Within EAM (force field), D022 tantalum trialuminide (#139) (uniaxial [001] strain of +2%) is found to have an energy relative to the unstrained cell of 1.088 meV/atom and a uniaxial stress, positive in tension of 1.102 GPa. ZrTi<sub>3</sub>O<sub>8</sub> (#21) (uniaxial [001] strain of +2%) was studied in DFT-PBE (remark: doubtful), where its hole mass (harmonic mean over directions) equals 2.552 m_e.